Q: What does r²SCAN give for NaCl-type FeN?
A: The calculated density is 6.16 g/cm³, the decomposition energy (negative if stable) is 226 meV per atom, the cohesive energy E_c is 4.65 eV/atom and the DOS at the Fermi level is 0.11 per eV per atom.